Calculated properties

crystal, symmetry, case, theory, result
Ni2CuAgIn2, Amm2, -, r²SCAN, density of electronic states g(E) within roughly 0.4 eV on either side of the Fermi level 0.420 states/eV per atom
Tl5AgO2S, P4/mmm, -, MS0, density of electronic states g(E) within roughly 0.4 eV on either side of the Fermi level 0.138 states/eV per atom
Hf2SnSe4Te2, P3m1, "point defect Bi(Hf) (next to 6 Se), substituted fraction x = 1/8", HSE06+D3(BJ), density of electronic states g(E) within roughly 0.4 eV on either side of the Fermi level 0.189 states/eV per atom
Ba2Pd4AuGe3, P-4m2, -, HSE06, density of electronic states g(E) within roughly 0.4 eV on either side of the Fermi level 0.442 states/eV per atom
FeRh6Pt, P4/mmm, "point defect Au(Fe), substituted fraction x = 1/4", r²SCAN, density of electronic states g(E) within roughly 0.4 eV on either side of the Fermi level 1.256 states/eV per atom; spin polarisation near the Fermi level 2.38 %; total magnetic moment per cell 4.999 μB; largest on-site spin moment 3.409 μB
Fe3Ir, R-3m, -, r²SCAN+rVV10, density of electronic states g(E) within roughly 0.4 eV on either side of the Fermi level 0.471 states/eV per atom; spin polarisation near the Fermi level -23.36 %; largest on-site spin moment 2.993 μB
WMo2Ru3, P-6m2, "neutral point defect V(Mo), 54-site supercell", vdW-DF2, density of electronic states g(E) within roughly 0.4 eV on either side of the Fermi level 0.975 states/eV per atom
Y3Pd2Cu, P-3m1, "point defect Li(Pd) (site 3 of 3), substituted fraction x = 1/12", PBEsol, density of electronic states g(E) within roughly 0.4 eV on either side of the Fermi level 0.688 states/eV per atom
Pt3NiCu4, Amm2, "neutral point defect V(Cu) (next to 7 Cu, 1 Ni and 4 Pt), 32-site supercell", PBEsol, density of electronic states g(E) within roughly 0.4 eV on either side of the Fermi level 1.029 states/eV per atom; spin polarisation near the Fermi level -10.78 %; total magnetic moment per cell 1.361 μB; largest on-site spin moment 0.295 μB
Heusler MnCo2Sn, -, "point defect Ag(Sn), substituted fraction x = 1/8", PBEsol, density of electronic states g(E) within roughly 0.4 eV on either side of the Fermi level 0.611 states/eV per atom; spin polarisation near the Fermi level 32.40 %; total magnetic moment per cell 38.15 μB; largest on-site spin moment 3.091 μB
Y8SiBi3Te4, R-3m, "neutral point defect V(Te) (site 1 of 2), 32-site supercell", r²SCAN, density of electronic states g(E) within roughly 0.4 eV on either side of the Fermi level 0.435 states/eV per atom
SrYIr4, F-43m, "point defect Na(Sr), substituted fraction x = 1/4", r²SCAN, density of electronic states g(E) within roughly 0.4 eV on either side of the Fermi level 0.630 states/eV per atom
Ca3In12Sn, P4/mmm, -, HISS, density of electronic states g(E) within roughly 0.4 eV on either side of the Fermi level 0.405 states/eV per atom
Ti5GeSb2, C2/c, "point defect Si(Ge), substituted fraction x = 1/4", HSE06, density of electronic states g(E) within roughly 0.4 eV on either side of the Fermi level 0.554 states/eV per atom
ordered Hf0.2Ti0.8C, C2/m, "neutral point defect V(Ti) (site 1 of 2), 30-site supercell", HSE06, density of electronic states g(E) within roughly 0.4 eV on either side of the Fermi level 0.205 states/eV per atom
ScRuAl5, P4/mmm, "point defect Pt(Ru), substituted fraction x = 1/4", LDA, density of electronic states g(E) within roughly 0.4 eV on either side of the Fermi level 0.340 states/eV per atom